Simulation summary

Crystal & Symmetry & Case & Theory & Lowest direct exciton binding energy [eV] & E$_X$ (lowest bright state) [eV] \\
\hline
HfZr2S3Se3 & R3 & sheet, 1 layer & HSE06+BSE & 0.520 & 1.576 \\
PtSSe & R-3m & sheet, 1 layer & HSE06+BSE & 0.598 & 1.868 \\